According to HISS, KAu2PSe4 (space group No. 23) (pressurized to 1.5 GPa) has a theoretical energy band gap of 1.87 eV.